DFT results

## NbW3S7Se [Pm], under biaxial strain of +1% in the (001) plane
PBE+D3(BJ) results
strain energy Es: 2.953 meV/atom
mean in-plane stress σ∥ (positive = tensile): 2.675 GPa

## TiPtSi [F-43m], under biaxial strain of -2.4% in the (001) plane
PBE0 results
computed band-gap energy: 2.19 eV

## Al2InGa3As6 [P31m], under biaxial strain of +1.6% in the (0001) plane
GFN1-xTB (tight binding) results
mean atomic volume: 23.8 A^3/atom

## BaCa2Ti3O9 [Cmmm]
PBE results
remark: doubtful: it includes the strain energy of another functional's geometry
ΔHf: -3.04 eV/atom